Calculations on C₁₂H₁₇ClFNO (P2₁, no. 4) with r2SCAN+rVV10 yield an average electron effective mass of 6.80 m0. With r2SCAN meta-GGA, we obtain for YSc2PuO8 (Cmmm) an average electron effective mass of 15.00 m0. Calculations on Cs2PbBe2Se4 (C2/m) with r2SCAN+rVV10 yield an average electron effective mass of 0.50 m0. Calculations on Cl₅H₈N (I4₁/a, no. 88) with r2SCAN+rVV10 yield an average electron effective mass of 0.50 m0. With r2SCAN+rVV10, we obtain for Br₆MgPa (C2/m, no. 12) an average electron effective mass of 9.10 m0. With r2SCAN+U, we obtain for CrPaF6 (I4/mmm) an average electron effective mass of 4.60 m0. Calculations on In3SbS6 (P21/m) with r2SCAN+rVV10 yield an average electron effective mass of 0.54 m0. With r2SCAN+U, we obtain for Th2S3-type dititanium trioxide an average electron effective mass of 3.30 m0.